We ran optB88-vdW//rev-vdW-DF2 on the elementary step Al(CH3)2F* + * → Al(CH3)F* + CH3* on Rh(100) (remark: the same calculation in rev-vdW-DF2 missed its lab check; no saddle, as the path falls straight to the products; a reactant or product has no intact minimum) and found that its highest energy on the proposed pathway, relative to the vapour-phase reactant is -1.18 eV.
When the reaction Ni(Me-amd)2* → Ni(Me-amd)* + Me-amd* on Al/Ni-terminated NiAl(110) precovered with 12.2 Al per nm² (1.64 nm² cell, Me-amd: N,N'-dimethylacetamidinate) is calculated with optB88-vdW//rev-vdW-DF2 (remark: the same calculation in rev-vdW-DF2 missed its lab check on clean surfaces' barriers; the barrier may be far too high, as the top wasn't joined to the reactant; no saddle, as the path falls straight to the products; further bonds break past the saddle), the highest energy on the proposed pathway, relative to the vapour-phase reactant is -4.21 eV.
We ran RPBE//rev-vdW-DF2 on the surface reaction Ru(CO)4(ads) → Ru(CO)3(ads) + CO(ads) on Ru(0001) at an initial CO coverage of 3.9 nm⁻² (1.02 nm² cell) (remark: the barrier may be far too high, as the top wasn't joined to the reactant; no saddle, as the path falls straight to the products; the top lies below the separated reactants or products) and found that its highest energy on the proposed pathway, relative to the vapour-phase reactant is -1.76 eV.
We ran RPBE//rev-vdW-DF2 on the reaction H2O2* → 2 OH* on Mo(110) precovered with 2.3 acac per nm² (1.75 nm² cell, acac: acetylacetonate) (remark: the layer has a lower arrangement that the search missed; no saddle, as the path falls straight to the products; a reactant or product has no intact minimum) and found that its highest energy on the proposed pathway, relative to the vapour-phase reactant is -0.13 eV.